* amorphous In-Ga-Zn-O (In:Ga:Zn = 2:3:1), O atom (bonded to 2 In and 2 Ga; 2.80 Å from the defect) at an O vacancy (charge +2; the missing O was bonded to 1 In and 2 Ga; nearest metals In at 2.2 Å, Ga at 2.2 Å, Ga at 2.3 Å, In at 3.4 Å and Zn at 3.4 Å): r²SCAN (remark: such values missed their lab check; a learned potential made the glass) ¹⁷O NMR quadrupolar coupling parameter C_Q -2.74 MHz, quadrupolar asymmetry parameter η_Q 0.72
* intermediate in the aqueous cleavage of the Zr-N bond of Zr(OH)3-NH2 (a cluster model of the oxidised surface of a nitride of Zr) by HCl, 3 further explicit waters, etchant at 1 mol/L, its parts already together, a path on which the metal first binds the new group; at this point: with the bond whole and a new group other than water on the metal: B3LYP-D4/C-PCM length of the Zr–N bond to the leaving group 2.394 Å, d(Zr–Cl) of the new bond 2.579 Å, bond angle between the newly attached and departing groups 81 °
* Ti(CH₃)Cl₃* + SiI₃* -> Ti(CH₃)Cl₂* + SiClI₃* on Si-terminated C54-TiSi₂ (111): RPBE//rev-vdW-DF2 (remark: close to its periodic image, so may depend on the cell's size; further bonds break past the saddle) barrier height from the separately adsorbed reactants 1.40 eV
* process SbClBr(g) + e⁻ → SbCl(g) + Br⁺(g) + 2e⁻: CCSD(T)//ωB97X-D3(BJ) (remark: not checked against measurements) reaction threshold energy from thermochemistry at 0 K 14.28 eV
* gas-phase dissociation Htfac → CH3C(O)CHC(CF2)OH + F, parent molecule: trifluoroacetylacetone (enol): ωB97M-V//ωB97X-D3(BJ) (remark: not checked against measurements) bond dissociation energy at 0 K 4.91 eV
* gas-phase reaction Ru(tmm)(CO)2 + Si(NH2)(OSiH3)3 → RuH(NHSi(OSiH3)3)(tmm)(CO)2, second reactant: a molecular model of an amino group on oxide; surface modeled: silicon oxynitride; tmm: trimethylenemethane: r2SCAN-D4//ωB97X-D3(BJ) (remark: not checked against measurements; the pair has a much lower bound form, so the molecule may stay on the site instead; a species has a lower, rearranged form; a species is a high-lying triplet, not what would really form) ΔH_rxn at 298 K 119.2 kJ/mol
* MoCl₃/β-Mo₂N(001) (mixed Mo/N termination): detailed balance with unit sticking on r2SCAN+rVV10//rev-vdW-DF2 (remark: the same calculation in rev-vdW-DF2 missed its lab check on binding energies; some starts fell apart, so it may be short-lived) log10 of the thermal desorption rate constant k_des in s⁻¹ at 200 °C -37.4, log10 of the thermal desorption rate constant k_des in s⁻¹ at 300 °C -27.7, log10 of the thermal desorption rate constant k_des in s⁻¹ at 400 °C -20.9
* amorphous InGaZnO4 (cooled at 3 K/ps), Ga atom (bonded to 4 O and 1 H; to 4 O without the defect; 1.97 Å from the defect) at interstitial H (charge -1; as H on metal; nearest metals Zn at 1.6 Å, Ga at 2.0 Å, Zn at 2.2 Å, Zn at 2.8 Å and Ga at 2.9 Å): r²SCAN (remark: not checked against measurements; a learned potential made the glass; usually not the lowest form at this charge; without the cell's charged background, about 0.2 eV higher per unit of positive charge; with the core hole its sign may differ) initial-state Ga 1s core-level binding energy shift relative to the Ga average in the defect-free film 0.41 eV, Ga 1s binding energy shift in the initial-state approximation, relative to the same atom without the defect -0.04 eV
* copper oxide (Cu₂O) (Pn3̄m, cubic), interstitial As: DD-RSH-CAM (remark: this charge state isn't settled) distance between As and its nearest neighbor Cu in the +1 charge state 2.38 Å, distance between As and its nearest neighbor Cu in the 0 charge state 2.30 Å, distance between As and its nearest neighbor O in the -1 charge state 1.82 Å
* Si-I, interstitial Cr complexed with Ge at a substitutional site, charge +1, spin 5/2, about C2v symmetry, nucleus: Si with 4 Si at 2.35 to 2.36 Å, 4.53 Å from the atom with the most spin, mean of 4 alike: PBEsol on HSE06 geometries atomic spin population (Voronoi partitioning) 0.011 electrons
* BN (F4̄3m, cubic), interstitial Cl, Δμ_i = 0 for all elements, relative to the elemental phases: rev-vdW-DF2 with HSE06 band edges (remark: a lower state may be missing; not checked against measurements) formation energy for E_F in the middle of the band gap 17.79 eV, favoured charge state with the Fermi energy at the middle of the band gap 1 e
* zinc blende GaP, substitutional O on the P site, charge 0, spin 1/2, about C3v symmetry, nucleus: Ga with 4 P at 2.36 Å, 3.87 Å from the atom with the most spin, mean of 3 alike: HSE atomic spin population (Voronoi partitioning) 0.023 electrons, site-projected net spin of s character (PAW sphere) 0.007 electrons, p-orbital spin population in the atom's PAW sphere 0.010 electrons, N_d↑ − N_d↓ in the atom's PAW sphere 0.004 electrons
* MoCl₅ adsorbate on a dried a-SiO₂ slab with strained, exposed Si and 1.4 free OH groups/nm², adsorbed without dissociation, 0.69/nm²: r2SCAN+rVV10 (remark: one small patch, and a learned potential made the glass; the surface is metastable, as it has a lower form; at best metastable, as a reacted form is lower in r2SCAN+rVV10) Bader charge on the adsorbate (net, positive for electron loss) -0.01 e, ΔE_vac on adsorption -0.20 eV, modulus of the adsorbate's Hirshfeld-projected spin magnetic moment 0.98 μ_B
* cubic In₂O₃ (space group Ia-3) in which Ge replaces 3.12% of the In atoms (9.5×10²⁰ cm⁻³), periodically repeated neutral dopants, site with 6 O neighbors and point symmetry -3, r2SCAN lattice constants of the pristine host, no SOC: LAK on r2SCAN geometries (remark: not checked against measurements; another form is close in energy, and other methods may prefer it) E_F − E_C (rigid-band approximation, undoped host at the same electron concentration) 1.172 eV, electronic density of states at E_F from the undoped band structure, rigidly filled with the same number of conduction electrons 1.6e+21 per eV per cm³
* 3C-SiC (F-43m) with Te on 1.56% of the C sites (7.6×10²⁰ cm⁻³), periodic array of neutral dopants, at the undoped r2SCAN lattice, no spin-orbit coupling: HSE06 on r2SCAN geometries (remark: not checked against measurements) host-core-aligned shift of the valence band maximum (VBM) with doping 0.028 eV, Bloch spectral weight of the VB edge 91 %, proportion of the VBM wavefunction residing on Te 7.7 %, ΔE_C on doping (host-core aligned) -0.177 eV, band-unfolding weight of the CBM state 97 %, CBM weight on Te 2.5 %
* polar orthorhombic ZrO₂ containing Si on 6.25% of cation sites and uncompensated V_O on 1.56% of O sites, zero stress, single Zr₃₀Si₂O₆₃ SQS, single domain, axis 1 ∥ long axis, axis 3 ∥ P (fluorite reference): r²SCAN (remark: not checked against measurements) elastic stiffness constant C44 78 GPa, elastic stiffness constant C55 47 GPa, elastic stiffness constant C66 88 GPa
* 4H-SiC (P63mc), Ni on Si's site, on the hexagonal site of Si, net spin 2 μB at charge 0 and 3 μB at charge -1: r²SCAN (remark: this method missed its lab check) E(−/0) - E_VBM 0.76 eV, E_CBM - E(−/0) 1.85 eV
* bilayer α-In₂Se₃ (tetrahedral sides facing each other) sliding from AcBbA BcCaB to AcBbA CaAbC stacking, biaxial strain of +2%, stacking sequence read from the bottom up, capital letters denote anions: rev-vdW-DF2 (remark: not checked against measurements; a layer's own planes slip at some shifts, so it may keep its form only by symmetry) lattice const. (fixed to the 1L value at this strain) 4.138 Å, change in the electrostatic potential offset (upper vacuum plateau minus lower) -0.9 mV, switchable 2D polarization (half the absolute change in out-of-plane dipole moment per unit area) 0.004 pC/m
* BBr₃ on Mo(110): r2SCAN+rVV10//rev-vdW-DF2 (remark: the same calculation in rev-vdW-DF2 missed its lab check on binding energies; some starts fell apart, so it may be short-lived) Gibbs free energy change on adsorption (harmonic) at 200 °C and 10 Pa 0.31 eV, Gibbs free energy change on adsorption (harmonic) at 300 °C and 10 Pa 0.56 eV, Gibbs free energy change on adsorption (harmonic) at 400 °C and 10 Pa 0.81 eV
* hydroxylated monoclinic HfO2(-111), with 2.3 terminal OH and 2.3 bridging OH per nm², reaction O-H* + Hf(NEtMe)4 → O-Hf(NEtMe)3* + HNEtMe (first ligand exchange), 1.31 nm² cell: rev-vdW-DF2//r2SCAN+rVV10 (remark: r2SCAN+rVV10 missed its lab check on barriers; a lower path may exist) E_a from the adsorbed state 0.17 eV, saddle-point energy relative to the separated reactants -1.75 eV, reverse barrier from the adsorbed products 0.76 eV
* free-standing 1T-HfS₂ monolayer with Sn at the Hf site: dielectric-dependent range-separated hybrid r2SCAN (remark: such values missed their lab check) E(−/0) - E_VBM 2.31 eV, E_CBM - E(−/0) 0.75 eV, charge-state transition energy E(0/-1) on the absolute vacuum scale -5.19 eV, E(2−/−) - E_VBM 2.69 eV, E_CBM - E(2−/−) 0.37 eV, charge-state transition energy E(-1/-2) on the absolute vacuum scale -4.81 eV
* gaseous Hf(NMe2)2(OH)2, name: bis(dimethylamido)dihydroxohafnium: r2SCAN-D4//ωB97X-D3(BJ) (remark: not checked against measurements) IP_vert 7.07 eV, AIE 6.69 eV
* initially clean (0001) facet of α-phase Al₂O₃ with HF adsorbed to a surface density of 2.9 × 10¹⁴ molecules/cm², reaction HF(g) → HF(surface, split or whole), A = 1.37 nm² per surface cell: RPBE//r2SCAN+rVV10 (remark: not checked against measurements) avg. reaction energy, zero to current coverage -1.97 eV, interval-averaged reaction energy (coverage from 0.7/nm² to the current coverage) -1.94 eV
* decomposition of adsorbed cyclo[CH(O)CH₂CH₂CHCHCH₂CH₂CH] to adsorbed 1,5-cyclooctadiene and adsorbed O on Ir(211), cod: 1,5-cyclooctadiene: RPBE//rev-vdW-DF2 transition-state energy relative to the adsorbed reactant 0.97 eV
* 5-atom Al cluster on the Ru(0001) surface, most favorable stacked or standing-up configuration: r2SCAN+rVV10 closest Al···Al contact within the cluster 2.53 Å, d_min to surface Ru 2.40 Å, μ_spin(cluster), Hirshfeld 0.0 μ_B, cluster/support interaction energy with the isolated cluster kept at its adsorbed geometry (positive for attraction) 13.68 eV
* pristine W(110), reaction Hf(MeCp)2Me(OMe) → C14H19HfO* + H* (by C-H scission; Hf(MeCp)2Me(OMe) = methoxo(methyl)bis(methylcyclopentadienyl)hafnium) at a full inhibitor layer of ethanol (bound by EtOH → C2H5O* + ½ H2; 6.7 per nm²), slab cell with a surface area of 1.48 nm²: r2SCAN+rVV10 (remark: an unconfirmed saddle; its electronic state is in doubt; the inhibitors move aside, over an unknown barrier) reacting C···H separation at the transition state 1.88 Å, reacting H···W separation at the transition state 2.12 Å, reacting C···W separation at the transition state 3.21 Å
* gas-phase reaction BiH2(NEtMe) → BiH3 + MeN=CHMe: transition-state theory on r2SCAN-D4//PBE0-D3(BJ) (remark: not checked against measurements) log10 of the high-pressure-limit unimolecular rate constant k∞ in s⁻¹ at 200 °C -12.4, log10 of the high-pressure-limit unimolecular rate constant k∞ in s⁻¹ at 300 °C -7.9, log10 of the high-pressure-limit unimolecular rate constant k∞ in s⁻¹ at 400 °C -4.7
* a-C:H with a hydrogen content of 36 at.% (simulation cell C₉₆H₅₄), one NO molecule: transition-state theory on PBE0-D3(BJ) on r2SCAN+rVV10 geometries (remark: not checked against measurements; the glass is a bond-switching model; the search can miss sites where the gas takes an electron or reacts; may hold only below about 10^5 Pa; uncertain by an order of magnitude or more; a real film may be far more permeable; in some cells a lower path may be missing, or the barrier is only a lower bound for its path, or the gas reacts beyond the saddle) log10 P (P in mol m⁻¹ s⁻¹ Pa⁻¹, dilute gas, 25 °C, median of 5 cells) -39.8
* interstitial H near the Si₃N₄/Si(001) interface, 1.5 Å into the amorphous Si3N4 from interface 1, bonded to 1 N at charge +1, bonded to 1 Si at charge -1, Fermi level at the VBM of Si, against H2 molecules: HISS (remark: one site in one model; not checked against measurements) defect formation energy in charge state +1 -0.59 eV, defect formation energy in charge state -1 1.96 eV
* the reaction CH3CCHC(CH2)O* → CH3CCHCCH2* + O* on Sc/Si-terminated ScSi(010) (axes c < a < b): harmonic transition-state theory on rev-vdW-DF2 (remark: this method missed its lab check on barriers) log₁₀ of the forward rate constant k_f (s⁻¹) at 200 °C 4.0, log₁₀ of the forward rate constant k_f (s⁻¹) at 300 °C 5.5, log₁₀ of the forward rate constant k_f (s⁻¹) at 400 °C 6.7
* CH3C(C)N adsorbed on Al-terminated Al3Ta(110): RPBE//rev-vdW-DF2 (remark: the same calculation in rev-vdW-DF2 missed its lab check) energy of formation from CH₄(g), NH₃(g) and H₂(g) 4.22 eV
* polar orthorhombic (Pca21) ZrO2 with Ga on 3.12% of the cation sites and Nb on 3.12% of the cation sites, stress-free, one quasi-random Zr30GaNbO64 cell, single domain, axis 1 the long one and 3 along the polarization as counted from fluorite: r2SCAN+rVV10 (remark: not checked against measurements) piezoelectric coefficient d33 -2.6 pm/V, piezoelectric coefficient d31 -4.2 pm/V, piezoelectric coefficient d32 -3.4 pm/V, piezoelectric coefficient d15 -3.9 pm/V, piezoelectric coefficient d24 9.7 pm/V, d33,f (clamped film, along c) -4.81 pm/V